Calculated properties

surface-hydroxylated (-111)-oriented monoclinic HfO2 carrying 2.3 terminally bound and 2.3 bridged OH per nm², reaction C3H9OSi* + H* → C3H10OSi at a full inhibitor layer of (dimethylamino)trimethylsilane (bound by SiMe3(NMe2) + H* → SiC3H9* + C2H7N; 3.1 per nm²), 1.31 nm² of surface per supercell / transition-state theory on optB88-vdW//r2SCAN+rVV10 (remark: r2SCAN+rVV10 missed its lab check on layers' densities and losses; a lower path may exist) / activation energy of the forward reaction from the local Arrhenius slope at 250 °C: 0.81 eV / decadic logarithm of the rate constant for the forward step in s⁻¹ at 250 °C: 5.6 / log10 of the backward rate constant (s⁻¹) at 250 °C: 10.7